Computed values

Task: estimate the vdW-DF2 result for H2O adsorbed on bare NiSi(010), in the setting Pnma, whose b is the shortest axis (coverage 0.89 per nm², intact) (remark: the thin slab distorts; the surface is metastable, as it has a lower form).
Answer: shortest bond length between an O atom of the adsorbate and an Si atom of the surface 2.11 angstrom

Task: estimate the rev-vdW-DF2 result for MoO2Br2 on Si-terminated tetragonal MoSi2(112) with 12.1 preadsorbed O atoms per nm² (1.24 nm² cell) (remark: the surface itself rearranges; the layer rearranges into a higher form than its reference, and a lower one may exist; it may split as it lands; the layer has a lower arrangement that the search missed; may include a further rebuilding of the surface).
Answer: closest O(ads)–Si(surf) contact 1.61 angstrom, longest Mo-Br bond length in the adsorbate 2.45 angstrom and longest Mo-O bond length in the adsorbate 1.91 angstrom